Calculated properties

* thermal ALD of NiSi2 on Si-terminated NiSi2(111) from Ni(tmeda)Cl2, then Si2Cl6, then H2, doses: 10 Pa for 2 s then 100 Pa for 10 s then 100 Pa for 10 s, with 5 s purges, tmeda: tetramethylethylenediamine: a mean-field microkinetic model on r2SCAN+rVV10//rev-vdW-DF2 (worse than guessing on published processes) (remark: this model missed its lab check; growth from the precursor alone may be false; the model has no sink for the precursor's carbon, so any that stays limits growth; some by-products' volatility is assumed; the precursor may be bound too weakly, as this method favours another spin; saturation is unsure, as dense layers rebuild the surface; self-limited growth, off the film's composition) net Ni growth per cycle (400 °C) 3.9 atoms/nm², net Si growth per cycle (400 °C) 0.0078 atoms/nm²
* thermal ALD of NiSi on Ni/Si-terminated NiSi(111) from Ni(Me-amd)2, then SiCl4, then H2, doses: 10 Pa for 2 s then 100 Pa for 10 s then 100 Pa for 10 s, with 5 s purges, Me-amd: N,N'-dimethylacetamidinate: a mean-field microkinetic model on rev-vdW-DF2 (worse than guessing on published processes) (remark: this model missed its lab check; growth from the precursor alone may be false; the precursor already loosens a ligand as it lands; the model has no sink for the precursor's carbon, so any that stays limits growth; by-products leave only because the model's crowding weakens their binding; unlimited, CVD-like growth from an endless supply of gas, off the film's composition, with solid C favoured) net Ni growth per cycle (200 °C) 4.2 atoms/nm², net Si growth per cycle (200 °C) 0.00 atoms/nm², net Ni growth per cycle (300 °C) 320 atoms/nm², net Si growth per cycle (300 °C) 0.00 atoms/nm², net Ni growth per cycle (400 °C) 9800 atoms/nm², net Si growth per cycle (400 °C) 0.00 atoms/nm²
* thermal ALD of Ni2Si on Ni-terminated δ-Ni2Si(100) (axes b < a < c) from Ni(CH2CHCH2)2, then SiH3Cl, doses: 10 Pa for 2 s then 100 Pa for 10 s, with 5 s purges: a mean-field microkinetic model on r2SCAN+rVV10//rev-vdW-DF2 (worse than guessing on published processes) (remark: this model missed its lab check; growth from the precursor alone may be false; the precursor already loosens a ligand as it lands; the model has no sink for the precursor's carbon, so any that stays limits growth; saturation is unsure, as dense layers rebuild the surface; unlimited, CVD-like growth from an endless supply of gas, with solid C favoured; the amount may depend on the film's assumed reach) net Ni growth per cycle (200 °C) 14 atoms/nm², net Si growth per cycle (200 °C) 9.4 atoms/nm²